{"formula": "alpha-quartz SiO2", "sg": "P3221", "case": "(0001) surface, 9.1 Å film", "xc": "HSE06@PBE", "IP [eV]": 9.73, "experiment": "SiO2 (amorphous): ionisation energy 9.4 eV"}
{"formula": "K4HfCS6", "sg": "Imm2", "case": "(010) surface, 17.0-Å-thick slab", "xc": "DFT (PBEsol)", "IP [eV]": 4.56}
{"formula": "CrSiTe3", "sg": "R-3", "case": "atomically thin sheet, 2-layer slab", "xc": "rev-vdW-DF2", "IP [eV]": 5.18}
{"formula": "MgGeN2", "sg": "P3m1", "case": "(11-20) surface, 6.4-Å-thick slab", "xc": "hybrid DFT (HSE06)", "IP [eV]": 5.86}
{"formula": "MoSeTe", "sg": "P63mc", "case": "sheet, 2 layers", "xc": "PBE+D3(BJ)", "remark": "doubtful", "IP [eV]": 5.44}
{"formula": "Mo2SeS3", "sg": "Cm", "case": "sheet, 1 layer", "xc": "rev-vdW-DF2", "IP [eV]": 5.93}
{"formula": "2H delafossite CuGaO2", "case": "(11-20) surface, 4.5-Å-thick slab", "xc": "HSEsol", "IP [eV]": 5.64}
{"formula": "tungsten molybdenum telluride WMoTe4", "sg": "Cm", "case": "atomically thin sheet, number of layers: 1", "xc": "optB88-vdW", "IP [eV]": 4.20}
{"formula": "anatase-type ZrO2", "sg": "I41/amd", "case": "(001) surface, 10.7 Å film", "xc": "HSE06@PBE", "IP [eV]": 7.15}
{"formula": "SnPtSe4", "case": "sheet", "xc": "DFT (PBE)", "IP [eV]": 5.51}
{"formula": "potassium sodium chloride K4NaCl5", "sg": "R-3m", "case": "(11-20) surface, 6.6-Å-thick slab", "xc": "DFT (PBE)", "IP [eV]": 5.71}
{"formula": "Cu2WS2Se2", "sg": "Cmm2", "case": "atomically thin sheet, 2-layer slab", "xc": "PBEsol+U", "remark": "doubtful", "IP [eV]": 5.85}
{"formula": "silver copper oxide AgCu3O2", "case": "film with its surfaces parallel to the (0001) planes, ~12 Å thick, indexed on the ordered crystal's axes, outermost O replaced by Se", "xc": "HSEsol", "IP [eV]": 6.03}
{"formula": "thallium iodide TlI", "sg": "Fm-3m", "case": "(001) surface, 3.6-Å-thick slab", "xc": "hybrid DFT (HSE06)", "IP [eV]": 5.82, "experiment": "TlI (Cmcm): ionisation energy 5.6 eV (p-type)"}
{"formula": "InGaSSe", "case": "atomically thin sheet", "xc": "HSEsol", "remark": "doubtful", "IP [eV]": 6.35}
{"formula": "In2Te2S", "sg": "Cm", "case": "(010) surface, 6.4 Å film", "xc": "DFT-LDA", "IP [eV]": 5.40}
{"formula": "cesium calcium bromide CsCaBr3", "sg": "P6_3/mmc", "case": "(10-10) surface, 6.7-Å-thick slab", "xc": "DFT (r2SCAN)", "IP [eV]": 6.43}
{"formula": "AlBAs2", "case": "film with its surfaces parallel to the (11-20) planes, ~9 Å slab cut parallel to {110} of the cubic parent structure, with P occupying the outermost As sites", "xc": "WC", "IP [eV]": 5.04}
{"formula": "HfZrO4", "sg": "P21/m", "case": "(001) surface, 14.3 Å film", "xc": "HSE06@PBE", "remark": "doubtful: the cells may differ in a second way, such as a distortion that only some of them made, so their differences needn't come from the stated change", "IP [eV]": 6.93}
{"formula": "corundum-type Ga2O3", "case": "(0001) surface, 4.5-Å-thick slab", "xc": "HSE06@PBE", "IP [eV]": 7.48}
{"formula": "tin platinum sulfide SnPtS4", "sg": "C2/m", "case": "atomically thin sheet, 2-layer slab", "xc": "DFT-LDA", "IP [eV]": 6.19}
{"formula": "Bi3SbTe6", "sg": "Cm", "case": "sheet, 1 layer", "xc": "DFT-LDA", "IP [eV]": 5.27}
{"formula": "Si2CGe", "sg": "Pmn2_1", "case": "(100) surface, 8.5-Å-thick slab", "xc": "revPBE+D3(BJ)", "IP [eV]": 4.68}
{"formula": "Sr2TiSnO6", "sg": "I4/m", "case": "(100) surface, 8.5 Å film", "xc": "DFT (PBEsol)", "IP [eV]": 5.88}
{"formula": "AgCuS", "sg": "Cmcm", "case": "(100) surface, 5.9 Å film", "xc": "vdW-DF-C09", "IP [eV]": 5.49}
{"formula": "magnesium zinc sulfide MgZn2S3", "sg": "P3m1", "case": "(11-20) surface, 5.8-Å-thick slab", "xc": "hybrid DFT (HSE06)", "IP [eV]": 6.72}
{"formula": "TlBiTe2", "sg": "R-3m", "case": "(11-20) surface, 4.5 Å film", "xc": "DFT (PBE)", "IP [eV]": 4.61}
{"formula": "ZrPCl", "sg": "P3m1", "case": "atomically thin sheet, number of layers: 1", "xc": "HSE06@PBE", "remark": "doubtful", "IP [eV]": 6.21}
{"formula": "indium gallium selenide In3Ga5Se8", "case": "atomically thin sheet", "xc": "DFT (PBEsol)", "IP [eV]": 5.96}
{"formula": "SnSi3", "sg": "Cmcm", "case": "(001) surface, 6.0 Å film, hydrogen-capped", "xc": "HSE06@PBE", "IP [eV]": 5.14}
{"formula": "indium aluminum nitride InAlN2", "sg": "R3m", "case": "(11-20) surface, 8.3-Å-thick slab", "xc": "DFT (PBEsol)", "IP [eV]": 5.19}
{"formula": "clausthalite (PbSe)", "case": "(001) surface, 12.4-Å-thick slab", "xc": "SCAN", "IP [eV]": 4.62}